We ran PBEsol on rescaled r²SCAN geometries on Os1 Si1 [Pm-3m, #221] (remark: not checked against measurements) and found that its bulk ballistic conductance per area at 300 K (along [010]) is 0.445 ×10¹⁵ S/m².

When Al3 Pd2 [P-3m1, #164] is calculated with PBEsol on rescaled r²SCAN geometries (remark: not checked against measurements), the bulk ballistic conductance per area at 300 K (along [1-100]) is 0.570 ×10¹⁵ S/m².

We ran PBEsol on rescaled r²SCAN geometries on Pt2Al3 [P-3m1] (remark: not checked against measurements) and found that its bulk ballistic conductance per area at 300 K (along [1-100]) is 0.486 ×10¹⁵ S/m².

When Al3 Os2 [I4/mmm, #139] is calculated with RPBE on rescaled r²SCAN geometries (remark: not checked against measurements), the bulk ballistic conductance per area at 300 K (along [110]) is 0.557 ×10¹⁵ S/m².

We ran RPBE on rescaled r²SCAN geometries on Al3 Ir1 [P6_3/mmc, #194] (remark: not checked against measurements) and found that its bulk ballistic conductance per area at 300 K (along [1-100]) is 0.255 ×10¹⁵ S/m².